Calculated properties

1. strontium aluminum arsenide (Sr3Al2As4) (space group No. 15), -0.75% biaxial strain in the (100) plane: DD-PBE0 theoretical electronic band gap 1.79 eV